At the r²SCAN+rVV10//rev-vdW-DF2 level, CH3C(CH)CH3 adsorbed on Al-terminated γ-TiAl(110) (remark: the same calculation in rev-vdW-DF2 missed its lab check; the slab's lower magnetic state isn't used) shows a formation energy (against CH4(g) and H2(g)) of 3.42 eV. According to RPBE//rev-vdW-DF2, CHCHCCCH<sub>2</sub>CHC_ads on iridium (111) (remark: the same calculation in rev-vdW-DF2 missed its lab check) has a formation energy (against CH4(g) and H2(g)) of 8.70 eV. At the RPBE//rev-vdW-DF2 level, Mo(CH<sub>3</sub>)Cl_ads on molybdenum (321) (remark: the same calculation in rev-vdW-DF2 missed its lab check) shows a formation energy (against Mo(s), CH4(g), HCl(g) and H2(g)) of -0.89 eV. According to RPBE//rev-vdW-DF2, SiH_ads on ruthenium (10-15) (remark: the same calculation in rev-vdW-DF2 missed its lab check) has a formation energy (against SiH4(g) and H2(g)) of -2.06 eV. According to r²SCAN+rVV10//rev-vdW-DF2, BC_ads on rhodium (111) (remark: the same calculation in rev-vdW-DF2 missed its lab check; the slab's lower magnetic state isn't used) has a formation energy (against BH3(g), CH4(g) and H2(g)) of 0.38 eV. At the optB88-vdW//rev-vdW-DF2 level, Al(Me-amd)Cl adsorbed on Al-terminated RuAl(100) (Me-amd: N,N'-dimethylacetamidinate) (remark: the same calculation in rev-vdW-DF2 missed its lab check) shows a formation energy (against Al(s), CH4(g), NH3(g), HCl(g) and H2(g)) of 0.40 eV. At the r²SCAN+rVV10//rev-vdW-DF2 level, SiH<sub>3</sub>SiH<sub>2</sub>SiH<sub>2</sub>/CoSi(100) with mixed Co/Si termination (remark: the same calculation in rev-vdW-DF2 missed its lab check; an adsorbate has partly split; some starts fell apart, so it may be short-lived; the slab's lower magnetic state isn't used) shows a formation energy (against SiH4(g) and H2(g)) of -3.95 eV. At the hybrid DFT (HSE06) level, oxygen vacancy (V_O) close to the interface between amorphous Al<sub>2</sub>O<sub>3</sub> and amorphous In<sub>3</sub>GaZn<sub>2</sub>O<sub>8</sub> (layer: amorphous Al<sub>2</sub>O<sub>3</sub>, distance from interface 1: 0.4 Å, bonded atoms: 3 Al, Fermi level: VBM of a-In<sub>3</sub>GaZn<sub>2</sub>O<sub>8</sub>, reference: O<sub>2</sub> molecules) (remark: one site in one model; not converged with the cell's size; a lower structure may be missing; not checked against measurements) shows a formation energy (charge +2) of -1.85 eV. At the hybrid DFT (HSE06) level, F_O in low-density a-InGaZnO<sub>4</sub> (5.53 g/cm³) (mean over sites, Fermi level at the conduction band minimum, against ½F<sub>2</sub> and ½O<sub>2</sub>) (remark: a learned potential made the glass; not checked against measurements) shows a formation energy (charge +1) of -0.87 eV. According to r²SCAN+rVV10//rev-vdW-DF2, Mo(CO)₂ adsorbed on the Si-terminated (112) surface of tetragonal MoSi₂ (remark: the same calculation in rev-vdW-DF2 missed its lab check) has a formation energy (against Mo(s), CH4(g), H2O(g) and H2(g)) of 2.68 eV. At the HSE06 (relaxed in HSE06) level, a-In-Ga-O (In:Ga = 1:1) containing an O_i defect (at a site where it rests at charge 0 as a peroxide ion, with O bonded to Ga at 1.92 Å, Ga at 2.08 Å, In at 2.56 Å, and O bonded to Ga at 2.07 Å, In at 2.12 Å, Fermi level at the conduction band minimum, against ½O2) (remark: a learned potential made the glass; not checked against measurements, and a related check on crystals missed; one site in one model) shows a formation energy (charge 0) of 1.19 eV, a formation energy (charge -1) of 0.60 eV and a formation energy (charge -2) of -0.29 eV. According to DFT (r2SCAN), a Si vacancy near the SiO<sub>2</sub>/Si(001) interface (model 3) (0.6 Å into the Si from interface 2, at a site bonded to 2 O + 2 Si, Fermi level at the VBM of Si, against Si) (remark: one site in one model; includes a wider rearrangement of the stack; not converged with the cell's size; not checked against measurements) has a formation energy (charge +2) of 3.78 eV, a formation energy (charge +1) of 2.34 eV, a formation energy (charge 0) of 2.29 eV, a formation energy (charge -1) of 3.79 eV and a formation energy (charge -2) of 4.54 eV.